## dissociation equilibrium [Fe(NH₃)₂(H₂O)₄]²⁺ ⇄ H⁺ + [Fe(NH₃)₂(OH)(H₂O)₂]⁺ + H₂O in aqueous medium
r2SCAN-D4/SMD//B3LYP-D4 with no outer waters and a literature proton hydration energy results
remark: the same calculation in ωB97M-V/SMD missed its lab check; the method's mean absolute error on like measurements is 4.0 log units
pKa at 25 °C: 7.8